Simulation summary

1. Nb₅Pt₄Cu (space group No. 123), (110) slab, 5.9 Å slab: DFT (PBEsol) surface energy σ 2.54 J m-2